First-principles data

When CoIrRu<sub>6</sub> [Pm-3] is calculated with GAM (remark: doubtful: it includes the strain energy of another functional's geometry), the enthalpy of formation is 0.35 eV per atom.
We ran r2SCAN+rVV10 on CoRu<sub>3</sub> [Imm2] and found that its enthalpy of formation is 0.14 eV per atom.
When PbB2Te4 [I422] is calculated with PBEsol, the enthalpy of formation is 0.15 eV per atom.
We ran BEEF-vdW on Au2HgSiS3Se [Cm] (remark: doubtful: it relaxed to a cell whose proportions differ from the given one's by over 8%) and found that its enthalpy of formation is -0.21 eV per atom.